First-principles data

HSE06 hybrid DFT gives zircon-type LuVO4(100) (10.5 Å film) a surface energy of 0.56 J m⁻². MS1 gives RbMgMnCl6 (space group C2, monoclinic) a net magnetization of 0.44 Bohr magnetons per atom.